Calculated properties

Calculations on AgCNTe [Pnnm] with WC yield a directionally averaged hole effective mass (harmonic mean) of 0.465 m0.